CF₂ on clean NiSi(010) (Pnma setting, b the shortest axis), molecular adsorbate, areal density 0.89 nm⁻² by r2SCAN+rVV10 (remark: the thin slab distorts; the surface is metastable, as it has a lower form; at best metastable, as a reacted form is lower in r2SCAN+rVV10; a bond of the surface opens) => substrate deformation energy E_def,sub 0.25 eV, adsorbate deformation energy 0.26 eV, interaction energy of adsorbate and substrate frozen in their adsorbed geometries -3.29 eV, Ec^nl contribution to E_ads -0.21 eV, ΔZPE_ads 0.07 eV, highest adsorbate harmonic frequency 1069 cm⁻¹
BCl₃ adsorbed on the clean Ru(0001) surface, molecular adsorbate, areal density 0.99 nm⁻² by r2SCAN+rVV10 (remark: at best metastable, as a reacted form is lower in r2SCAN+rVV10) => substrate deformation energy E_def,sub 0.21 eV, adsorbate deformation energy 2.36 eV, interaction energy of adsorbate and substrate frozen in their adsorbed geometries -4.54 eV, Ec^nl contribution to E_ads -0.58 eV, ΔZPE_ads -0.02 eV, highest adsorbate harmonic frequency 531 cm⁻¹
GeCl₄/hydroxylated m-ZrO₂(1̄11), bridging OH density 4.5 nm⁻², molecular adsorbate, areal density 0.75 nm⁻² by r2SCAN+rVV10 (remark: a bond of the surface opens) => substrate deformation energy E_def,sub 2.08 eV, adsorbate deformation energy 3.05 eV, interaction energy of adsorbate and substrate frozen in their adsorbed geometries -7.16 eV, Ec^nl contribution to E_ads -0.57 eV, ΔZPE_ads 0.03 eV, highest adsorbate harmonic frequency 387 cm⁻¹
adsorbed HfCl₄ on the clean (001) surface of C54-TiSi₂, molecular adsorbate, areal density 0.64 nm⁻² by r2SCAN+rVV10 (remark: partly dissociated, with a bond stretched by over 18%; the thin slab distorts; the surface is metastable, as it has a lower form) => substrate deformation energy E_def,sub 0.52 eV, adsorbate deformation energy 3.39 eV, interaction energy of adsorbate and substrate frozen in their adsorbed geometries -7.41 eV, Ec^nl contribution to E_ads -0.60 eV, ΔZPE_ads 0.02 eV, highest adsorbate harmonic frequency 323 cm⁻¹
MeSH adsorbed on bare TiN(100), molecular adsorbate, areal density 0.86 nm⁻² by r2SCAN+rVV10 => substrate deformation energy E_def,sub 0.05 eV, adsorbate deformation energy 0.00 eV, interaction energy of adsorbate and substrate frozen in their adsorbed geometries -0.85 eV, Ec^nl contribution to E_ads -0.27 eV, ΔZPE_ads 0.04 eV, highest adsorbate harmonic frequency 3134 cm⁻¹
acetone adsorbed on bare Mo(110), molecular adsorbate, areal density 0.89 nm⁻² by r2SCAN+rVV10 => substrate deformation energy E_def,sub 0.20 eV, adsorbate deformation energy 2.58 eV, interaction energy of adsorbate and substrate frozen in their adsorbed geometries -4.93 eV, Ec^nl contribution to E_ads -0.43 eV
CH₄ on clean β-Si₃N₄(0001), molecular adsorbate, areal density 0.67 nm⁻² by r2SCAN+rVV10 (remark: the surface is metastable, as it has a lower form; at best metastable, as a reacted form is lower in r2SCAN+rVV10) => substrate deformation energy E_def,sub 0.14 eV, adsorbate deformation energy 0.16 eV, interaction energy of adsorbate and substrate frozen in their adsorbed geometries -0.70 eV, Ec^nl contribution to E_ads -0.15 eV, ΔZPE_ads 0.05 eV, highest adsorbate harmonic frequency 3180 cm⁻¹
trimethyl(pyrrolidino)silane adsorbed on bare RuO2(110), molecular adsorbate, areal density 0.85 nm⁻² by r2SCAN+rVV10 (remark: the slab's magnetism is unchecked; the slab's magnetism is probably much exaggerated; at best metastable, as a reacted form is lower in r2SCAN+rVV10) => substrate deformation energy E_def,sub 0.34 eV, adsorbate deformation energy 0.59 eV, interaction energy of adsorbate and substrate frozen in their adsorbed geometries -2.74 eV, Ec^nl contribution to E_ads -0.87 eV
BF₃(ads) on a-HfO₂, OH site density 6.7 /nm², molecular adsorbate, areal density 0.84 nm⁻² by r2SCAN+rVV10 (remark: one small patch, and a learned potential made the glass; a bond of the surface opens) => substrate deformation energy E_def,sub 1.02 eV, adsorbate deformation energy 2.29 eV, interaction energy of adsorbate and substrate frozen in their adsorbed geometries -5.31 eV, Ec^nl contribution to E_ads -0.22 eV, ΔZPE_ads 0.03 eV, highest adsorbate harmonic frequency 1145 cm⁻¹
OH on Si₀.₅Ge₀.₅(100)-(2×1):H, one H on every dimer atom, molecular adsorbate, areal density 0.82 nm⁻² by r2SCAN+rVV10 (remark: one random arrangement of the alloy; a bond of the surface opens) => substrate deformation energy E_def,sub 2.30 eV, adsorbate deformation energy 0.00 eV, interaction energy of adsorbate and substrate frozen in their adsorbed geometries -5.06 eV, Ec^nl contribution to E_ads -0.08 eV, ΔZPE_ads 0.13 eV, highest adsorbate harmonic frequency 3776 cm⁻¹
Si(OEt)4 adsorbed on α-quartz SiO2(0001) with 9.7 geminal silanols per nm², coverage 0.70 per nm², intact by r2SCAN+rVV10 => substrate deformation energy E_def,sub 0.52 eV, adsorbate deformation energy 0.10 eV, interaction energy of adsorbate and substrate frozen in their adsorbed geometries -1.50 eV, Ec^nl contribution to E_ads -0.51 eV
TaF₅ on the hydroxylated (0001) face of alpha-phase Al₂O₃ bearing 15.3 bridging OH nm⁻², molecular adsorbate, areal density 0.73 nm⁻² by r2SCAN+rVV10 (remark: a bond of the surface opens) => substrate deformation energy E_def,sub 1.01 eV, adsorbate deformation energy 0.98 eV, interaction energy of adsorbate and substrate frozen in their adsorbed geometries -4.00 eV, Ec^nl contribution to E_ads -0.35 eV, ΔZPE_ads 0.02 eV, highest adsorbate harmonic frequency 702 cm⁻¹
InMe3 adsorbed on fluorinated rutile TiO2(110), with 5.2 terminal F and 5.2 bridging F per nm², molecular adsorbate, areal density 0.87 nm⁻² by r2SCAN+rVV10 (remark: partly dissociated, with a bond stretched by over 18%; the gap nearly closes, so it's sensitive to the cell and method; the surface is metastable, as it has a lower form; at best metastable, as a reacted form is lower in r2SCAN+rVV10) => substrate deformation energy E_def,sub 0.99 eV, adsorbate deformation energy 1.87 eV, interaction energy of adsorbate and substrate frozen in their adsorbed geometries -4.30 eV, Ec^nl contribution to E_ads -0.36 eV
ClF₃ adsorbate on Si(111) with a complete Si–H termination layer, molecular adsorbate, areal density 0.87 nm⁻² by r2SCAN+rVV10 (remark: at best metastable, as a reacted form is lower in r2SCAN+rVV10) => substrate deformation energy E_def,sub 0.05 eV, adsorbate deformation energy 0.07 eV, interaction energy of adsorbate and substrate frozen in their adsorbed geometries -0.46 eV, Ec^nl contribution to E_ads -0.17 eV, ΔZPE_ads 0.00 eV, highest adsorbate harmonic frequency 626 cm⁻¹
CF₂ on unpassivated MgO(100), molecular adsorbate, areal density 0.71 nm⁻² by r2SCAN+rVV10 (remark: at best metastable, as a reacted form is lower in r2SCAN+rVV10) => substrate deformation energy E_def,sub 0.75 eV, adsorbate deformation energy 0.72 eV, interaction energy of adsorbate and substrate frozen in their adsorbed geometries -3.22 eV, Ec^nl contribution to E_ads -0.18 eV, ΔZPE_ads 0.08 eV, highest adsorbate harmonic frequency 1066 cm⁻¹
SiH₂I₂ adsorbed on the clean Cu(111) surface, molecular adsorbate, areal density 1.14 nm⁻² by r2SCAN+rVV10 (remark: partly dissociated, with a bond stretched by over 18%; at best metastable, as a reacted form is lower in r2SCAN+rVV10) => substrate deformation energy E_def,sub 0.08 eV, adsorbate deformation energy 3.39 eV, interaction energy of adsorbate and substrate frozen in their adsorbed geometries -5.99 eV, Ec^nl contribution to E_ads -0.67 eV, ΔZPE_ads -0.03 eV, highest adsorbate harmonic frequency 2189 cm⁻¹